DFT results

| Formula | Symmetry | System | Theory | Remark | Result |
|---|---|---|---|---|---|
| m-hafnium dioxide | - | complex of a vacancy on the oxygen sublattice and a sulfur substitutional on oxygen, S = 1/2 center of charge -1 and roughly C1 symmetry, on one O site coordinated by 3 Hf at 2.08 Å on average and another by 3 Hf at 2.08 Å on average | r2SCAN on HSE06 geometries | this charge is never the stable one | total spin population on the Hf atoms 0.68 electrons; total spin population on the O atoms 0.29 electrons; total spin population on the S atoms 0.04 electrons |
| hafnium zirconate | Pc | complex of a vacancy on the oxygen sublattice and a tantalum substitutional on hafnium, ferroelectric orthorhombic phase with alternating (001) planes of Hf and Zr, q = 0, S = 1/2, at the O site neighboring 2 Hf and 2 Zr at 2.19 Å on average, near-C1 symmetry | PBEsol on HSE06 geometries | - | total spin population on the Hf atoms 0.07 electrons; total spin population on the O atoms 0.27 electrons; total spin population on the Ta atoms 0.45 electrons; total spin population on the Zr atoms 0.21 electrons |